- Cu2Pd3Mg (space group P-3m1, No. 164), +1.5% biaxial strain in the (10-10) plane: r²SCAN lattice constant c 5.326 Å, density 9.242 g/cm³, mean distance to the nearest neighbour 2.603 Å, shortest distance from Cu to its first shell of neighbours 2.596 Å, longest distance from Cu to its first shell of neighbours 2.716 Å, strain normal to the (10-10) plane -1.343 %
- Ni2Co5Cu (space group Cmmm), on the lattice of Pt2Co5Cu: LDA density of states within about 0.2 eV of the Fermi level 1.234 states/eV per atom, spin polarisation near the Fermi level -72.32 %, largest spin moment on one atom 1.712 μB, magnetocrystalline anisotropy (positive for an easy axis) 0.037 meV/atom, magnetocrystalline anisotropy per volume (positive for an easy axis) 0.518 MJ/m³, orbital moment of the most magnetic element 0.097 μB
- cubic VBaO3, -1.5% uniaxial strain along [111]: LAK (remark: doubtful) net magnetic moment 0.2 μB per atom
- pentafluorophenylsilver (space group Cmcm, No. 63): GW (G0W0@r2SCAN) computed smallest direct gap 5.479 eV